Compound	Symmetry	Method	Result
InCoTeO6	P312	r²SCAN+U shifted to the HSE06 gap	ordinary-ray index of refraction at a wavelength of 589 nm 2.20; refractive index along the c axis at 589 nm 2.05
YBS3	P2_1/c	r²SCAN shifted to the HSE06 gap	index of refraction along b at a wavelength of 589 nm 2.56; refractive index at 589 nm nearly normal to the bc plane 2.58; principal refractive index at 589 nm (axis inclined 8° to c) 2.69
KC6O3NH2Cl2	P-1	r²SCAN+rVV10 shifted to the HSE06 gap	589 nm refractive index along an indicatrix axis inclined at 44° to a 1.54; principal refractive index at 589 nm (axis inclined 12° to c) 2.15; index of refraction at 35° to the b-axis for a wavelength of 589 nm 2.71
ErBaLiS3	Cmcm	r²SCAN shifted to the HSE06 gap	n_a(589 nm) 2.39; index of refraction along b at a wavelength of 589 nm 2.32; refractive index along the c axis at 589 nm 2.34
FrK2Sc(PO4)2	P-3m1	r²SCAN shifted to the HSE06 gap	ordinary-ray index of refraction at a wavelength of 589 nm 1.69; refractive index along the c axis at 589 nm 1.68
PuMnCsF6	P312	r²SCAN+U shifted to the HSE06 gap	ordinary-ray index of refraction at a wavelength of 589 nm 1.45; refractive index along the c axis at 589 nm 1.42
VBiBaO5	P-1	r²SCAN shifted to the HSE06 gap	589 nm refractive index along an indicatrix axis inclined at 34° to a 2.05; index of refraction at 33° to the b-axis for a wavelength of 589 nm 2.07; principal refractive index at 589 nm (axis inclined 44° to c) 2.13
Cs3V2Cl9	P63/mmc	r²SCAN+U+rVV10 shifted to the HSE06 gap	ordinary-ray index of refraction at a wavelength of 589 nm 1.81; refractive index along the c axis at 589 nm 1.82